At the hybrid DFT (HSE06) level, V_{Ge}-V_{Ge} in alpha-germanium (at the measured lattice, charge -1, spin 1/2, about Cs symmetry, nucleus: Ge with 3 Ge at 2.48 to 2.50 Å, with the most spin, mean of 2 alike) (remark: this charge is never the stable one; may be spin-contaminated; the isotropic part lacks core polarization) shows a ⁷³Ge hyperfine principal value A1 (ordered by increasing magnitude) of -168 MHz, an intermediate-magnitude principal value of the ⁷³Ge hyperfine tensor of -169 MHz and a ⁷³Ge principal hyperfine coupling constant (largest in magnitude) of -196 MHz.
According to hybrid DFT (HSE06), the V_{O} defect in α-quartz germanium dioxide in P3_121 (charge +1, spin 1/2, about C1 symmetry, nucleus: Ge with 3 O at 1.76 to 1.77 Å, with the most spin) (remark: this charge is never the stable one; the isotropic part lacks core polarization) has a ⁷³Ge hyperfine principal value A1 (ordered by increasing magnitude) of -603 MHz, an intermediate-magnitude principal value of the ⁷³Ge hyperfine tensor of -604 MHz and a ⁷³Ge principal hyperfine coupling constant (largest in magnitude) of -670 MHz.
At the hybrid DFT (HSE06) level, the Ge_{N} defect in w-aluminum nitride (charge 0, spin 1/2, about C1 symmetry, nucleus: Ge with 4 Al at 2.24 to 2.28 Å, part of the defect and with the most spin) (remark: the isotropic part lacks core polarization) shows a ⁷³Ge hyperfine principal value A1 (ordered by increasing magnitude) of 45.7 MHz, an intermediate-magnitude principal value of the ⁷³Ge hyperfine tensor of 46.3 MHz and a ⁷³Ge principal hyperfine coupling constant (largest in magnitude) of -49.8 MHz.
At the hybrid DFT (HSE06) level, the V_{Si} defect in zincblende Si0.5Ge0.5 (an ordered alloy, charge -1, spin 3/2, about Td symmetry, nucleus: Ge with 3 Si at 2.42 Å, with the most spin, mean of 4 alike) (remark: the isotropic part lacks core polarization) shows a ⁷³Ge hyperfine principal value A1 (ordered by increasing magnitude) of -70.0 MHz, an intermediate-magnitude principal value of the ⁷³Ge hyperfine tensor of -70.0 MHz and a ⁷³Ge principal hyperfine coupling constant (largest in magnitude) of -86.0 MHz.
At the hybrid DFT (HSE06) level, V_{O}-Ge_{Si} in alpha-quartz silica (charge -1, spin 1/2, about C1 symmetry, nucleus: Ge with 3 O at 1.84 to 1.87 Å and 1 Si at 2.62 Å, part of the defect and with the most spin) (remark: a lower, rearranged state exists; the isotropic part lacks core polarization) shows a ⁷³Ge hyperfine principal value A1 (ordered by increasing magnitude) of -488 MHz, an intermediate-magnitude principal value of the ⁷³Ge hyperfine tensor of -494 MHz and a ⁷³Ge principal hyperfine coupling constant (largest in magnitude) of -525 MHz.
According to hybrid DFT (HSE06), V_{C}-Ge_{Si} in 4H-silicon carbide in P6_3mc (4H polytype, charge -1, spin 1/2, on the hexagonal site of C and the hexagonal site of Si, about C1 symmetry, nucleus: Ge with 3 C at 1.99 to 2.02 Å, part of the defect, 2.97 Å from the atom with the most spin) (remark: the isotropic part lacks core polarization) has a ⁷³Ge hyperfine principal value A1 (ordered by increasing magnitude) of -62.8 MHz, an intermediate-magnitude principal value of the ⁷³Ge hyperfine tensor of -63.2 MHz and a ⁷³Ge principal hyperfine coupling constant (largest in magnitude) of -75.4 MHz.
According to hybrid DFT (HSE06), V_{N}-Ge_{Si} in β-silicon nitride (charge -2, spin 1/2, on the N site with 3 Si at a mean 1.74 Å, about Cs symmetry, nucleus: Ge with 3 N at 2.01 to 2.15 Å and 2 Si at 2.43 Å, part of the defect and with the most spin) (remark: the isotropic part lacks core polarization) has a ⁷³Ge hyperfine principal value A1 (ordered by increasing magnitude) of -516 MHz, an intermediate-magnitude principal value of the ⁷³Ge hyperfine tensor of -517 MHz and a ⁷³Ge principal hyperfine coupling constant (largest in magnitude) of -548 MHz.
At the hybrid DFT (HSE06) level, Co_{i}-Ge_{Si} in diamond cubic silicon (charge +1, spin 1, about C2v symmetry, nucleus: Ge with 4 Si at 2.39 to 2.43 Å and 1 Co at 2.77 Å, part of the defect, 2.77 Å from the atom with the most spin) (remark: the isotropic part lacks core polarization) shows a ⁷³Ge hyperfine principal value A1 (ordered by increasing magnitude) of -3.63 MHz, an intermediate-magnitude principal value of the ⁷³Ge hyperfine tensor of -4.17 MHz and a ⁷³Ge principal hyperfine coupling constant (largest in magnitude) of -4.33 MHz.
At the hybrid DFT (HSE06) level, V_{Ga}-Ge_{Ga} in wurtzite gallium nitride in P6_3mc (charge -1, spin 1/2, about Cs symmetry, nucleus: Ge with 4 N at 1.79 to 1.91 Å, part of the defect, 5.12 Å from the atom with the most spin) (remark: the isotropic part lacks core polarization) shows a ⁷³Ge hyperfine principal value A1 (ordered by increasing magnitude) of 0.06 MHz, an intermediate-magnitude principal value of the ⁷³Ge hyperfine tensor of 0.15 MHz and a ⁷³Ge principal hyperfine coupling constant (largest in magnitude) of 0.17 MHz.
At the hybrid DFT (HSE06) level, Ge on Zr's site in monoclinic ZrO2 in P21/c (charge +1, spin 1/2, about C1 symmetry, nucleus: Ge with 6 O at 1.85 to 2.18 Å, part of the defect, 2.88 Å from the atom with the most spin) (remark: the isotropic part lacks core polarization) shows a ⁷³Ge hyperfine principal value A1 (ordered by increasing magnitude) of -0.28 MHz, an intermediate-magnitude principal value of the ⁷³Ge hyperfine tensor of -0.41 MHz and a ⁷³Ge principal hyperfine coupling constant (largest in magnitude) of -0.62 MHz.
At the hybrid DFT (HSE06) level, Ge on Hf's site in HfSiO4 in I41/amd (charge -1, spin 1/2, about C2v symmetry, nucleus: Ge with 6 O at 2.07 to 2.20 Å, part of the defect and with the most spin) (remark: this charge is never the stable one; the isotropic part lacks core polarization) shows a ⁷³Ge hyperfine principal value A1 (ordered by increasing magnitude) of -1628 MHz, an intermediate-magnitude principal value of the ⁷³Ge hyperfine tensor of -1629 MHz and a ⁷³Ge principal hyperfine coupling constant (largest in magnitude) of -1639 MHz.